Computed values

| compound | space group | system | method | remark | result |
|---|---|---|---|---|---|
| V3Se | I-42m | +1.5% uniaxial strain along [001] | PBEsol+DMFT | - | largest long-lived d-shell local moment in the paramagnetic state 0.330 Bohr magnetons; instantaneous d-shell moment (maximum over sites) 1.940 Bohr magnetons; m*/m_band 1.349 |
| Mg2Zn2SSe2Te | Amm2 | - | MS2 | - | calculated E_gap 1.29 eV |
| tetragonal perovskite HfSrO₃ | - | - | GLLB-SC | doubtful | harmonic mean of the directional hole effective masses 2.860 mₑ |
| Ta₂Sn₂SSe₇ | P3m1, #156 | (0001) plane strained biaxially by +0.8% | rev-vdW-DF2 | - | calculated E_gap 0.00 eV |
| MgGeAs2 | I-42d | +2.4% biaxial strain in the (100) plane | r²SCAN | - | cell volume per atom 25.2 Å^3/atom |
| Ni7GeAs2 | I4/mmm | - | MS-B86bl | - | calculated E_gap 0.00 eV |
| 3R-NbS₂ | - | - | LDA | - | ⟨v_F⟩ 2.550 10⁵ m/s |
| Hf₂TiWCrN₅ | Imm2, #44 | - | BEEF-vdW | doubtful: it includes the strain energy of another functional's geometry | formation enthalpy -1.02 eV atom⁻¹ |
| BiBr₂I | C2/m, #12 | - | rev-vdW-DF2 | - | cell volume per atom 38.5 Å^3/atom |
| Hg₅MgTe₆ | P3m1, #156 | - | HSE06 | - | calculated minimum direct energy gap 0.247 eV |
| PtNb2S6 | C2/m | at 2 GPa | rev-vdW-DF2 | - | N(E) within ~0.2 eV of E_F 0.176 states/eV per atom |
| Sn₃S₄Te₂ | P3m1, #156 | (0001) plane strained biaxially by +1% | HSE06+D3(BJ) | - | N(E) within ~0.2 eV of E_F 0.118 states/eV per atom |